DFT-r2SCAN run on yttrium cyanamide (010) surface (C2/m, monoclinic), Y2C3N6-terminated, with Y2C3N6 beneath finished: surface energy γ = 0.83 J/m^2
DFT-r2SCAN run on Ni2VSn (C2/m), (31-1) surface, ending in Ni2VSn over Ni2VSn finished: surface energy γ = 1.38 J/m^2
r²SCAN+rVV10 run on C16H8In2O10 (100) surface (I4122, tetragonal), terminated by H (out of In2H), with a half-occupied layer of H2O4, 2 O, 2 In (out of In2H) and 2 C beneath finished: surface energy γ = 0.26 J/m^2
r²SCAN+rVV10 run on (pentafluorophenyl)silver(I) (Cmcm, orthorhombic), (110) facet, F-terminated, with F, C, CF and C beneath finished: surface energy γ = 0.17 J/m^2
r²SCAN+U+rVV10 run on chromous bromide (100) surface (C2/m, monoclinic), Br-terminated, with Cr beneath finished: surface energy γ = 0.22 J/m^2
r²SCAN+rVV10 run on Zr5Te8 (11-1) surface (C2/m, monoclinic), terminated by 2 Te, with Zr2Te2 beneath finished: surface energy γ = 0.45 J/m^2
DFT-r2SCAN run on ScIrGe (101) surface (Pnma, orthorhombic), ScGe-terminated, with Sc beneath finished: surface energy γ = 1.60 J/m^2
DFT-r2SCAN run on LuPt2Si2 (112) surface (P4/nmm, tetragonal), PtSi-terminated, with Lu2Pt2Si2 beneath finished: surface energy γ = 1.24 J/m^2